Task: estimate the r2SCAN-D4/SMD//B3LYP-D4 with no outer waters result for [V(H<sub>2</sub>O)<sub>6</sub>]^3+ + H<sub>2</sub>PO<sub>4</sub>^- <=> [V(H<sub>2</sub>PO<sub>4</sub>)(H<sub>2</sub>O)<sub>5</sub>]^2+ + H<sub>2</sub>O (aqueous) (ligand, in any protonation state: phosphate) (remark: the same calculation in ωB97M-V/SMD missed its lab check; the method's mean absolute error on like measurements is 10.1 log units).
Answer: log₁₀ K<sub>bind</sub> (25 °C) 12.2

Task: estimate the r2SCAN-D4/SMD//B3LYP-D4 with 12 explicit outer waters result for [CeF2(H2O)6]⁺(aq) + F⁻(aq) ⇌ [CeF3(H2O)4](aq) + 2 H2O (remark: the same calculation in ωB97M-V/SMD missed its lab check; the method's mean absolute error on like measurements is 2.9 log units; Ce's f orbital was held fixed, which can move it by several kJ/mol).
Answer: log₁₀ K<sub>bind</sub> (25 °C) -1.0

Q: What does LC-ωPBE-D3(BJ)/SMD//B3LYP-D4 with no outer waters give for the reaction [Y(H<sub>2</sub>O)<sub>8</sub>]³⁺ + Br⁻ ⇌ [YBr(H<sub>2</sub>O)<sub>7</sub>]²⁺ + H<sub>2</sub>O in aqueous solution (remark: the same calculation in ωB97M-V/SMD missed its lab check; the method's mean absolute error on like measurements is 10.4 log units)?
A: The log₁₀ K<sub>bind</sub> (25 °C) is 3.0.

Q: What does PBE0-D3(BJ)/SMD//B3LYP-D4 with 12 explicit outer waters give for the complexation reaction [CuBr(H<sub>2</sub>O)<sub>3</sub>] + Br⁻ → [CuBr<sub>2</sub>]⁻ + 3 H<sub>2</sub>O in water (remark: the same calculation in ωB97M-V/SMD missed its lab check; the method's mean absolute error on like measurements is 3.3 log units)?
A: The log₁₀ K<sub>bind</sub> (25 °C) is 4.7.

Task: estimate the r2SCAN-D4/SMD//B3LYP-D4 with 12 explicit outer waters result for the reaction [Ce(C<sub>6</sub>H<sub>4</sub>O<sub>2</sub>)(H<sub>2</sub>O)<sub>6</sub>]⁺ + C<sub>6</sub>H<sub>4</sub>O<sub>2</sub>²⁻ ⇌ [Ce(C<sub>6</sub>H<sub>4</sub>O<sub>2</sub>)<sub>2</sub>(H<sub>2</sub>O)<sub>4</sub>]⁻ + 2 H<sub>2</sub>O in aqueous solution (ligand, in any protonation state: catecholate) (remark: the same calculation in ωB97M-V/SMD missed its lab check; the method's mean absolute error on like measurements is 2.9 log units; Ce's f orbital was held fixed, which can move it by several kJ/mol).
Answer: log₁₀ K<sub>bind</sub> (25 °C) 6.2

Task: estimate the ωB97M-V/SMD//B3LYP-D4 with no outer waters result for the reaction of [NiBr(H<sub>2</sub>O)<sub>5</sub>]⁺ with Br⁻ in water to give dissolved [NiBr<sub>2</sub>(H<sub>2</sub>O)<sub>4</sub>] and H<sub>2</sub>O (remark: this method missed its lab check; the method's mean absolute error on like measurements is 9.3 log units).
Answer: log₁₀ K<sub>bind</sub> (25 °C) 3.9 and standard Gibbs free energy of reaction at 25 °C -22.4 kJ/mol

Task: estimate the PBE0-D3(BJ)/SMD//B3LYP-D4 with 12 explicit outer waters result for the aqueous equilibrium [Pd(C3H2O4)(H2O)2] + C3H2O4²⁻ ⇌ [Pd(C3H2O4)2]²⁻ + 2 H2O (ligand, in any protonation state: malonate) (remark: the same calculation in ωB97M-V/SMD missed its lab check; the method's mean absolute error on like measurements is 3.3 log units).
Answer: log₁₀ K<sub>bind</sub> (25 °C) 5.8

Q: What does LC-ωPBE-D3(BJ)/SMD//B3LYP-D4 with no outer waters give for the aqueous equilibrium [Cu(CN)2(H2O)]⁻ + CN⁻ ⇌ [Cu(CN)3]²⁻ + H2O (ligand, in any protonation state: cyanide) (remark: the same calculation in ωB97M-V/SMD missed its lab check; the method's mean absolute error on like measurements is 10.4 log units)?
A: The log₁₀ K<sub>bind</sub> (25 °C) is 9.1.

Q: What does PBE0-D3(BJ)/SMD//B3LYP-D4 with 12 explicit outer waters give for the binding of Br⁻ to [Cd(H<sub>2</sub>O)<sub>7</sub>]²⁺ in water to give [CdBr(H<sub>2</sub>O)<sub>5</sub>]⁺ and 2 H<sub>2</sub>O (remark: the same calculation in ωB97M-V/SMD missed its lab check; the method's mean absolute error on like measurements is 3.3 log units)?
A: The log₁₀ K<sub>bind</sub> (25 °C) is 5.0.